LaMgNi₂Sb₂ in P-3m1
functional: r2SCAN
density of states within about 0.2 eV of the Fermi level: 0.508 states/eV per atom

CGe₃HfSi₂Sn in Cm
functional: BEEF-vdW
density of states within about 0.2 eV of the Fermi level: 0.205 states/eV per atom

Al₄CoNiPt₂ in Cmmm
functional: HISS+SOC
density of states within about 0.2 eV of the Fermi level: 0.254 states/eV per atom

GaSnV₄ in P4/mmm
functional: r2SCAN
density of states within about 0.2 eV of the Fermi level: 0.601 states/eV per atom

AgBaNaSe₄V in I-4
functional: r2SCAN
density of states within about 0.2 eV of the Fermi level: 0.444 states/eV per atom
spin polarisation near the Fermi level: 99.35 %
largest spin moment on one atom: 1.230 μB

LaNS₂Sc₂ in P-3m1
functional: HISS
density of states within about 0.2 eV of the Fermi level: 0.238 states/eV per atom

3R-NbSe₂ in R3m
functional: r2SCAN-L
density of states within about 0.2 eV of the Fermi level: 0.978 states/eV per atom
mean Fermi velocity: 2.184 10⁵ m/s

NbRuSi in I4mm
functional: AM05
density of states within about 0.2 eV of the Fermi level: 0.620 states/eV per atom
mean Fermi velocity: 3.819 10⁵ m/s
Drude plasma energy (mean over directions): 4.401 eV
Drude plasma energy (in the basal plane): 4.544 eV
Drude plasma energy (along c): 4.101 eV
resistivity times mean free path, ρλ (mean over directions): 10.89 10⁻¹⁶ Ω m²

W3Ti in Pm-3n
functional: HSEsol
density of states within about 0.2 eV of the Fermi level: 0.648 states/eV per atom

Al₃CaSr₂ in P4/mmm
functional: revTPSS
density of states within about 0.2 eV of the Fermi level: 0.572 states/eV per atom

HfInPtRh in I-4m2
functional: LDA
density of states within about 0.2 eV of the Fermi level: 0.293 states/eV per atom
mean Fermi velocity: 2.811 10⁵ m/s

In₂Ir₂La in I4/mmm
functional: r2SCAN+SOC
density of states within about 0.2 eV of the Fermi level: 0.516 states/eV per atom

C₂TiV in R-3m
functional: HSE06
density of states within about 0.2 eV of the Fermi level: 0.318 states/eV per atom
mean Fermi velocity: 5.425 10⁵ m/s

AlCTa₂ MAX phase, biaxially strained by -1.2% in the (10-10) plane
functional: r2SCAN+SOC
density of states within about 0.2 eV of the Fermi level: 0.324 states/eV per atom
energy relative to the unstrained cell: 5.055 meV/atom
mean in-plane stress, positive in tension: -4.855 GPa

CrV₄ in R-3m, sheared by +0.75% between the [11-20] and [0001] axes
functional: LDA
density of states within about 0.2 eV of the Fermi level: 1.394 states/eV per atom

ZrIr2In in I4/mmm
functional: r2SCAN+SOC
density of states within about 0.2 eV of the Fermi level: 0.248 states/eV per atom
mean Fermi velocity: 8.080 10⁵ m/s

Ba₅In in P4/mmm, biaxially strained by +1.2% in the (100) plane
functional: HSE06
density of states within about 0.2 eV of the Fermi level: 1.178 states/eV per atom
energy relative to the unstrained cell: 1.257 meV/atom
mean in-plane stress, positive in tension: 0.301 GPa

InPbTi₆ in Pm-3
functional: LDA
density of states within about 0.2 eV of the Fermi level: 1.528 states/eV per atom

NbTaW2Si2 in Fmm2
functional: OFR2
density of states within about 0.2 eV of the Fermi level: 0.740 states/eV per atom

AlCdGaSc in Pmmm
functional: r2SCAN
density of states within about 0.2 eV of the Fermi level: 0.301 states/eV per atom
mean Fermi velocity: 8.096 10⁵ m/s

CTi₂ in P-3m1
functional: WC
density of states within about 0.2 eV of the Fermi level: 0.797 states/eV per atom
mean Fermi velocity: 2.391 10⁵ m/s

Ta₃TiW₄ in Cmmm
functional: r2SCAN
density of states within about 0.2 eV of the Fermi level: 0.996 states/eV per atom

C₂Nb₂Ti in Immm
functional: r2SCAN+SOC
density of states within about 0.2 eV of the Fermi level: 0.443 states/eV per atom

Ge₂LaRhZn in I-4m2
functional: SCAN+rVV10
density of states within about 0.2 eV of the Fermi level: 0.507 states/eV per atom